At the DFT-LDA level, antiperovskite Ca3PbO (Pm-3m) shows a bulk modulus of 66 GPa.